{"compound": "amorphous In-Ga-Zn oxide (In:Ga:Zn = 2:3:1)", "system": "O atom (bonded to 3 In and 1 Ga; 2.96 Å from the defect) at an O vacancy (charge +2; the missing O was bonded to 2 In and 2 Ga; nearest metals Ga at 2.4 Å, In at 2.5 Å, Ga at 2.6 Å, In at 2.9 Å and In at 3.6 Å)", "method": "r2SCAN meta-GGA", "remark": "such values missed their lab check; a learned potential made the glass", "¹⁷O C_Q [MHz]": 3.33, "asymmetry parameter of the nuclear quadrupole interaction": 0.52}
{"compound": "a-In-Zn-O (cation ratio In:Zn = 1:2)", "system": "O atom (bonded to 2 In and 2 Zn; 2.30 Å from the defect) at an O vacancy holding two H (charge +2; as one H on metal and a hydroxyl; the missing O was bonded to 2 In and 2 Zn; nearest metals Zn at 1.9 Å, In at 2.4 Å, Zn at 2.7 Å, In at 2.7 Å and Zn at 3.1 Å)", "method": "r2SCAN meta-GGA", "remark": "such values missed their lab check; a learned potential made the glass", "¹⁷O C_Q [MHz]": -1.55, "asymmetry parameter of the nuclear quadrupole interaction": 0.02}
{"compound": "a-In-Ga-O (cation ratio In:Ga = 1:5)", "system": "O atom (bonded to 3 Ga; 2.71 Å from the defect) at an O vacancy holding one H (charge +1; as H on metal; the missing O was bonded to 1 In and 2 Ga; nearest metals Ga at 1.6 Å, Ga at 2.0 Å, In at 2.5 Å, Ga at 3.3 Å and Ga at 3.6 Å)", "method": "LAK on r2SCAN geometries", "remark": "such values missed their lab check; a learned potential made the glass", "¹⁷O C_Q [MHz]": 4.16}
{"compound": "amorphous In-Ga-Zn oxide (In:Ga:Zn = 3:2:1)", "system": "O atom (bonded to 1 In, 2 Ga and 1 Zn; 2.64 Å from the defect) at interstitial H (charge -1; as H on metal; nearest metals In at 1.8 Å, Ga at 1.9 Å, Ga at 2.3 Å, In at 2.6 Å and Ga at 3.7 Å)", "method": "r2SCAN meta-GGA", "remark": "such values missed their lab check; a learned potential made the glass; usually not the lowest form at this charge; includes a lasting rearrangement of the glass; the sign means little, as η is near 1", "¹⁷O C_Q [MHz]": -3.17, "asymmetry parameter of the nuclear quadrupole interaction": 0.98}